cubic Sr2OsH6 (Fm-3m, cubic) was studied in r²SCAN+rVV10, where its calculated band-gap energy equals 2.75 eV. Within anisotropic Eliashberg theory in PBEsol, cubic LiPdGa2 (Fm-3m, cubic) is found to have a critical temperature within the anisotropic Migdal–Eliashberg formalism of 0.4 K. Within DFT-HSE06, CdInGaTe4 (I-4) is found to have a calculated minimum direct energy gap of 1.86 eV. Measurements on ZrC (Fm-3m) find a density of 6.7 g/cm³ (theoretical density). cubic ZrC was studied in DFT-PBEsol, where its density ρ equals 6.74 g/cm³ and its DOS at the Fermi level equals 0.15 per eV per atom. rhombohedral Sc2Se3 (R-3, rhombohedral) was studied in PBEsol, harmonic, where its lowest Γ-point optical phonon frequency (PBEsol, negative if imaginary) equals 91 cm⁻¹, its highest zone-centre vibrational frequency in PBEsol neglecting LO–TO splitting equals 312 cm⁻¹, its lowest cell-doubling zone-boundary phonon frequency from PBEsol (imaginary frequencies given as negative) equals 48 cm⁻¹, its largest imaginary phonon frequency from PBEsol (shown as negative, 0 if none) equals 0 cm⁻¹, its maximum phonon frequency (PBEsol) equals 313 cm⁻¹ and its mean vibrational frequency calculated with the PBEsol functional equals 162 cm⁻¹. tetragonal Ti2TaGe (P4/mmm, tetragonal) was studied in linear response in PBEsol, where its λ_e-ph equals 0.47. CsK2InP2 (C2/m) (temperature: 300) was studied in Boltzmann equation in PET-MAD, on a structure that the potential relaxed and DFT didn't, where its wave-like tunneling fraction of κ_L at 300 K from the Boltzmann transport equation with a machine learning potential equals 15 %, its four-phonon scattering rate normalized to the total rate for heat-carrying phonons at 300 K (BTE with MLP force constants) equals 13 % and its Λ at κ_cum/κ_L = 0.5 (MLP-based phonon BTE, 300 K) equals 16.7 nm. Within DFT-r2SCAN, trigonal Hf2NH (P3m1, trigonal) is found to have a magnetic moment of 0.00 μB/atom. Li4Mg4Si3 (Immm) was studied in DFT-r2SCAN, where its E_f equals -0.24 eV atom⁻¹. Within DFT-r2SCAN, monoclinic Cs2LiPS4 (C2/c, monoclinic) is found to have an E_f of -1.21 eV atom⁻¹. monoclinic LiCaFeAs2 (P2/m, monoclinic) was studied in DFT-r2SCAN, where its largest principal effective mass of holes equals 5.86 m_0, its separation ΔE between the top valence band and the next lower band at the hole band edge equals 0.22 eV, its minimum energy separation to the next conduction band for states near the CBM equals 0.08 eV, its minimum splitting between the top two valence bands near the VBM equals 0.14 eV, its splitting between the spin-up and spin-down conduction band minima equals 0.00 eV and its absolute VBM offset between spin channels equals 0.00 eV. Ti2Os3Sb2 (R3m) was studied in DFT-r2SCAN, where its V/N equals 17.1 Å^3/atom. orthorhombic LiMg2AlO4 (Cmmm, orthorhombic) was studied in DFT-r2SCAN, where its magnetic moment equals 0.00 μB/atom. Within DFT-r2SCAN, trigonal ErAlWO6 (P312, trigonal) is found to have an E_f of -3.10 eV atom⁻¹. Experiment gives TiO (C2/m) a formation enthalpy of -542.66 kJ/mol (alpha). α-TiO (C2/m) was studied in DFT-r2SCAN, where its E_f equals -2.75 eV atom⁻¹. orthorhombic K2SiAs2 (Ibam, orthorhombic) was studied in DFT-r2SCAN, where its electronic contribution to the dielectric constant from r2SCAN equals 5.63. Within r²SCAN+rVV10, K2Pt3Te4 (Fmmm) is found to have a largest principal effective mass of holes of 1.71 m_0, a separation ΔE between the top valence band and the next lower band at the hole band edge of 0.70 eV, a minimum energy separation to the next conduction band for states near the CBM of 0.80 eV, a minimum splitting between the top two valence bands near the VBM of 0.53 eV and a heavier-carrier mean m* of 0.53 m_0. Within DFT-r2SCAN, tetragonal Li2CdSiO4 (I-42m, tetragonal) is found to have a density ρ of 4.23 g/cm³ and a cohesive energy E_c of 4.91 eV atom⁻¹. Within HSE06 with spin-orbit coupling, CaGe3HCl5 (P3m1) is found to have a difference between the direct and fundamental band gaps (HSE06+SOC) of 0.00 eV and an E_g(HSE06) − E_g(HSE06+SOC) of 0.10 eV. In the lab, As2Te3 (C2/m) shows a density of 6 g/cm³ (300 K). Within optB86b-vdW, α-As2Te3 (C2/m) is found to have a density ρ of 6.19 g/cm³ and an energy above the convex hull of competing phases of -11 meV per atom. Within DFT-r2SCAN, tetragonal NiPdH2 (I41/amd, tetragonal) is found to have a V/N of 7.5 Å^3/atom. SrCuP (P63/mmc) was studied in DFT-r2SCAN, where its V/N equals 20.7 Å^3/atom. Within DFT-HSE06, rhombohedral TlNbF6 (R-3, rhombohedral) is found to have a calculated minimum direct energy gap of 4.98 eV. tetragonal Y2MgGa2 (P4/mbm, tetragonal) was studied in DFT-PBE, where its magnetic moment equals 0.00 μB/atom. monoclinic Ga3IrTeS2 (Cm, monoclinic) was studied in r²SCAN+rVV10, where its density ρ equals 7.08 g/cm³, its energy above the convex hull of competing phases equals 43 meV per atom and its cohesive energy E_c equals 4.21 eV atom⁻¹. tetragonal InGeSbO6 (P42nm, tetragonal) (temperature: 300, bands: hse06, carriers: holes, doping: 19) was studied in r²SCAN's bands fitted to HSE06's (with spin-orbit coupling), where its band gap used in the calculation (HSE06 with spin-orbit coupling) equals 2.75 eV. Within DFT-r2SCAN, triclinic As8O11 (P1, triclinic) is found to have a density ρ of 4.00 g/cm³, an energy above the convex hull of competing phases of 36 meV per atom and a cohesive energy E_c of 4.04 eV atom⁻¹. hexagonal elpasolite Cs2NaGaF6 was studied in r²SCAN+rVV10, where its V/N equals 16.4 Å^3/atom. Within r²SCAN, from the Fermi surface, CrB-type YSi is found to have an average plasma frequency ω_p of 3.83 eV. orthorhombic CsKPdAs2 (Cmcm, orthorhombic) (temperature: 300) was studied in Boltzmann equation in PET-OMAD, on a structure that the potential relaxed and DFT didn't, where its wave-like tunneling fraction of κ_L at 300 K from the Boltzmann transport equation with a machine learning potential equals 14 %, its four-phonon scattering rate normalized to the total rate for heat-carrying phonons at 300 K (BTE with MLP force constants) equals 16 % and its Λ at κ_cum/κ_L = 0.5 (MLP-based phonon BTE, 300 K) equals 9.3 nm. Th2Ge (I4/mcm) was studied in DFT-r2SCAN, where its logarithmic average phonon frequency ω_log in r2SCAN equals 10.4 meV and its λ_ep⟨(ħω)²⟩ equals 40 meV². Within r²SCAN+rVV10, monoclinic NbOI2 (C2, monoclinic) is found to have a lowest zone-centre optical mode frequency of 55 cm⁻¹ and a highest zone-centre vibrational frequency including the LO shift of 742 cm⁻¹.